Calculated properties

monoclinic TeSe11 [C2] (under biaxial strain of +1.2% in the (001) plane) was studied in PBE+D3(BJ), where its first-shell Se bond distance (max.) equals 2.625 angstrom and its out-of-plane strain normal to (001) equals -0.684 %.
Within r²SCAN+D3(BJ), monoclinic Se3Cl2 [P21/c] (uniaxial strain ∥ [100]: +2.4%) is found to have a first-shell Se bond distance (max.) of 2.520 angstrom and a mean transverse normal strain of -0.422 %.
monoclinic In4AlGaSe3S3 [Cm] (under biaxial strain of -1% in the (001) plane) was studied in PBE+D3(BJ), where its first-shell Se bond distance (max.) equals 2.696 angstrom and its out-of-plane strain normal to (001) equals 2.212 %.
Within PBE+D3(BJ), ZrTiS2Se2 [Pm] (+1.2% biaxial strain in the (100) plane) is found to have a first-shell Se bond distance (max.) of 2.686 angstrom and an out-of-plane strain normal to (100) of -0.602 %.
Within DFT (LDA), monoclinic AgCuCr2Se4 [Cm] (under biaxial strain of +1% in the (001) plane) is found to have a first-shell Se bond distance (max.) of 2.639 angstrom and an out-of-plane strain normal to (001) of -1.224 %.
monoclinic Co2GeS2Se [P21] (under biaxial strain of +2.4% in the (010) plane) was studied in DFT (PBEsol), where its first-shell Se bond distance (max.) equals 2.416 angstrom and its out-of-plane strain normal to (010) equals -0.829 %.
monoclinic PbMg5S3Se3 [Cm] (2 GPa) was studied in DFT (r2SCAN), where its first-shell Se bond distance (max.) equals 2.851 angstrom and its ΔV/V0 equals -3.759 %.
Within DFT (PBEsol), monoclinic ZrVSe4 [Pc] (under biaxial strain of -3.6% in the (001) plane) is found to have a first-shell Se bond distance (max.) of 2.709 angstrom and an out-of-plane strain normal to (001) of 3.396 %.
ZrSnS2Se2 [Cm] (-1.2% biaxial strain in the (100) plane) was studied in r²SCAN+D3(BJ), where its first-shell Se bond distance (max.) equals 2.751 angstrom and its out-of-plane strain normal to (100) equals 0.845 %.
Within rev-vdW-DF2, orthorhombic ordered Sn0.5Ge0.5Se [Cmc21] (under biaxial strain of +0.8% in the (100) plane) is found to have a first-shell Se bond distance (max.) of 3.390 angstrom.
marcasite-type FeSe2 [Pnnm] (-1% biaxial strain in the (010) plane) was studied in DFT (PBE), where its first-shell Se bond distance (max.) equals 2.575 angstrom and its out-of-plane strain normal to (010) equals 0.307 %.
monoclinic ordered SnS1.25Se0.25Te0.5 [Cm] (under biaxial strain of +1.5% in the (010) plane) was studied in DFT (PBEsol), where its first-shell Se bond distance (max.) equals 2.732 angstrom and its out-of-plane strain normal to (010) equals -0.743 %.
Within DFT (r2SCAN), orthorhombic Cd3SeTe2 [Imm2] (under biaxial strain of +1.5% in the (010) plane) is found to have a first-shell Se bond distance (max.) of 2.720 angstrom and an out-of-plane strain normal to (010) of -1.357 %.
Within PBE+D3(BJ), P4S3Se3 [Cm] (+2.4% biaxial strain in the (001) plane) is found to have a first-shell Se bond distance (max.) of 2.590 angstrom and an out-of-plane strain normal to (001) of -1.401 %.
Within PBE+D3(BJ), Bi2Sb2Se3Te3 [Cm] (-2% uniaxial strain along [010]) is found to have a first-shell Se bond distance (max.) of 2.895 angstrom and a mean transverse normal strain of 0.676 %.
orthorhombic ordered Zn0.5Hg0.5Se0.5Te0.5 [Pmm2] was studied in DFT (PBE), where its first-shell Se bond distance (max.) equals 2.726 angstrom.